α-cristobalite SiO2(101) with a single-silanol density of 4.9 nm⁻², band of the antisymmetric C-H stretch of CH3 bonded to Si (6 modes per cell) at the reacting site before the step O-SiMe3* + GaMe3 → O-GaMe2* + SiMe4 (earlier: SiMe3(NMe2) binds at O-H and loses NMe2 as HNMe2), slab model with a cell area of 1.6 nm²
functional: r2SCAN+rVV10
remark: not checked against measurements
surface-normal component of the infrared intensity per cell: 16 km/mol

H/Ru(0001) (1 ML, fcc hollow), Si atom (in C8H23N2Si; bonded to 2 H and 2 N, and to 2 Ru of the surface) of reacted SiH2(NEt2)2 (turned into C8H23N2Si (with H from the slab, on Ru)), adsorbate coverage of 0.63 per nm²
functional: PBEsol ΔSCF on r2SCAN+rVV10 geometries
remark: its lab check passed, but had no case like this; other products may be lower
Si 2p3/2 core-level binding energy relative to E_F (calibrated against one experimental peak): 101.05 eV

monoclinic HfO2, nitrogen-nitrogen pair (N_O–N_O), O sites with 4 Hf ligands, mean bond length 2.20 Å, and 4 Hf ligands, mean bond length 2.20 Å, net spin moment 1 μB when the charge is -1 and 0 μB when it is -2, metastable geometry at charge -2
functional: HISS
remark: one charge is never the lowest (negative U); the pair isn't bound at some charges; such values missed their lab check
emission linewidth at 0 K for electron capture by the -1 charge state: 0.55 eV

hydrogen-passivated Si(100)-2×1 surface with one hydrogen atom on each dimer atom, etch step (*Si)SiBr3 + Br2(g) → *SiBr + SiBr4(g) (Br2 breaking the last Si-Si back bond; once the site has reacted with 2 HBr), lateral cell size: 1.18 nm²
functional: RPBE//r2SCAN+rVV10
remark: not checked against measurements
ΔE_ads prior to reaction (< 0 when bound): 0.12 eV